Simulation summary

Compound, Space group, System, Functional, Remark, Result
hafnon (HfSiO4), -, "La at the Hf position, charge +1, spin 1, about C1 symmetry, nucleus: O with 1 Si at 1.60 Å, 1 Hf at 2.12 Å and 1 La at 2.44 Å, 2.41 Å from the atom with the most spin", r2SCAN on HSE06 geometries, the defect's images may have set the spin's place; in a test radical the isotropic part was over 25% off the all-electron value, ¹⁷O isotropic hyperfine coupling constant -5.41 MHz; anisotropic part b of the ¹⁷O hyperfine interaction (A∥ = a_iso + 2b) -9.39 MHz
rock-salt MgO, -, "defect pair of the O vacancy and N at the O position, charge +2, spin 1/2, about C2 symmetry, nucleus: O with 6 Mg at 2.09 to 2.12 Å, 3.02 Å from the atom with the most spin, mean of 2 alike", DD-PBE0 on HSE06 geometries, -, ¹⁷O isotropic hyperfine coupling constant -3.98 MHz; anisotropic part b of the ¹⁷O hyperfine interaction (A∥ = a_iso + 2b) -3.03 MHz; quadrupolar coupling constant χ of oxygen-17 -0.24 MHz; Voronoi atomic spin population ρ 0.015 electrons
monoclinic HfO2, P21/c, "defect pair of Zr at the Hf position and Sn at the Hf position, charge -1, spin 1/2, about C1 symmetry, nucleus: O with 1 Zr at 2.02 Å, 1 Hf at 2.10 Å and 1 Sn at 2.10 Å, 2.1 Å from the atom with the most spin", HSE06, this charge is never the stable one, ¹⁷O isotropic hyperfine coupling constant -78.4 MHz; anisotropic part b of the ¹⁷O hyperfine interaction (A∥ = a_iso + 2b) -9.49 MHz; quadrupolar coupling constant χ of oxygen-17 -2.73 MHz; quadrupole asymmetry parameter 0.40; Voronoi atomic spin population ρ 0.066 electrons; s-projected spin magnetization within the atom's PAW sphere 0.009 electrons
α-Al2O3, -, "defect pair of Mg at the Al position and C at the Al position, charge -1, spin 1/2, about C1 symmetry, nucleus: O with 1 C at 1.41 Å and 3 Al at 1.95 to 2.13 Å, 1.41 Å from the atom with the most spin", PBEsol on HSE06 geometries, -, ¹⁷O isotropic hyperfine coupling constant -31.2 MHz; anisotropic part b of the ¹⁷O hyperfine interaction (A∥ = a_iso + 2b) -10.4 MHz; quadrupolar coupling constant χ of oxygen-17 -8.34 MHz; Voronoi atomic spin population ρ 0.059 electrons